Compound, Space group, Case, Functional, Result
MgO6Sc2Sn, -, "(10-10)-cut slab, thickness: approx. 9 Å, indexing: ordered cell", HSE06, electron affinity 3.6 eV
Heusler HfCo2Sn, Fm-3m, -, HSE06, electronic DOS in a window of about ±0.4 eV centered on the Fermi energy 0.238 states/eV per atom; max. atomic spin moment ms 1.374 μ_B